Computed values

Crystal  Space group  Case  Method  Result
alpha-Al2O3  R-3c  Mg on Al's site  the study of a defect (r2SCAN, against HSE06's band edges, with one trapped carrier's self-interaction removed)  defect formation enthalpy at mid-gap E$_{F}$ under the growth conditions most favourable to the defect -0.39 eV
tetragonal pentatungsten trisilicide  -  -  PBEsol  modulus of rigidity 132 GPa; Young modulus 342 GPa